compound & method & remark & transition-state Mo–O bond length for the bond being broken [angstrom] & transition-state O–H distance for the bond being formed [angstrom] & ν$_{imag}$ of the transition state (magnitude, slab frozen) [cm-1] & net atomic Bader charges summed over the adsorbate in the transition state [e] & zero-point energy contribution to the forward activation barrier [eV] \\
\hline
Mo(OH)F$_4$* + H* → MoF$_4$* + H$_2$O* on Mo(110) & rev-vdW-DF2 & a lower path, on which other bonds change too, may exist & 2.31 & 1.25 & 1306 & -1.41 & -0.07 \\